Computed values

According to DFT (PBEsol), the (11-20) surface of InAlPSb [P3m1] (film 8.5 angstroms in thickness) has a γ_surf of 0.5 J m⁻².